* Ru(0001), with a quarter layer of O in hcp hollows (2×2), Cl atom (in ClMoO2; bonded to Mo, and to Ru of the surface) of the adsorbed product of the step MoO2Cl2 → MoO2Cl* + Cl*, coverage 0.99 per nm²: r²SCAN+rVV10 (remark: the product may have lower forms) bond length Cl-Mo 2.38 Å, bond length Cl-Ru (to the surface) 2.45 Å, height above the adsorbate-free surface's top heavy atom 1.3 Å
* bare Mo(110), Cl atom (in Cl3MoO; bonded to Mo, and to 2 Mo of the surface; one of 2 alike) of the adsorbed product of the step MoOCl4 → MoOCl3* + Cl*, coverage 0.89 per nm²: r²SCAN+rVV10 (remark: the product may have lower forms) bond length Cl-Mo 2.55 Å, shortest bond length Cl-Mo (to the surface) 2.58 Å, longest bond length Cl-Mo (to the surface) 2.66 Å, height above the adsorbate-free surface's top heavy atom 2.3 Å